1. Sr₂GeC₃H₂ (P-3m1): DFT (r2SCAN) formation energy from the elements -0.37 eV atom⁻¹
2. WMo₂Te₆ (P-6m2): HSE06+D3 formation energy from the elements -0.25 eV atom⁻¹
3. BaAg₂GeAs (I4mm): r²SCAN+rVV10 formation energy from the elements -0.52 eV atom⁻¹
4. SbPSO₇ (P1): DFT (r2SCAN) formation energy from the elements -1.69 eV atom⁻¹